DFT results

We ran HSE06 on Sc2CO in R-3m and found that its calculated band gap is 1.33 eV.
We ran GGA-PBEsol on B2PAs in P-4m2 (under 16 GPa pressure) (remark: doubtful) and found that its mean electronic relative permittivity is 9.608 and its long-wavelength refractive index (mean over directions) is 3.100.
We ran r²SCAN on Ti3Mo3Ge2Si in P-62m (uniaxially strained by -2% along [0001]) (remark: without LO-TO splitting) and found that its highest zone-center phonon frequency is 453 cm⁻¹.
We ran BEEF-vdW on NbMoSi in P-62m and found that its formation energy is -0.56 eV per atom.